NiRhZn6 in #69 | r²SCAN | CIE L*: 82 | CIE a*: 3 | b* coordinate in CIELAB colour space: 7 | C*_ab: 8
Pd3Se4 in Fd-3m | r²SCAN | CIE L*: 81 | CIE a*: 3 | b* coordinate in CIELAB colour space: 5 | C*_ab: 6
Hf2Cu3Ga in Fmmm | r²SCAN | CIE L*: 78 | CIE a*: -1 | b* coordinate in CIELAB colour space: 10 | C*_ab: 10
Sr2Pt3Al4Ge in P-4m2 | r²SCAN | CIE L*: 86 | CIE a*: -4 | b* coordinate in CIELAB colour space: 9 | C*_ab: 10
BaMg6Sn6 in #71 | r²SCAN | CIE L*: 85 | CIE a*: -2 | b* coordinate in CIELAB colour space: -2 | C*_ab: 2
CaLaGa2 in P4/mmm | r²SCAN | CIE L*: 84 | CIE a*: -1 | b* coordinate in CIELAB colour space: 3 | C*_ab: 3
Hf3Zr4Co2 in #12 | r²SCAN | CIE L*: 79 | CIE a*: -1 | b* coordinate in CIELAB colour space: 3 | C*_ab: 4
Ba2Zn3AlSn4 in #115 | r²SCAN | CIE L*: 79 | CIE a*: 1 | b* coordinate in CIELAB colour space: -4 | C*_ab: 4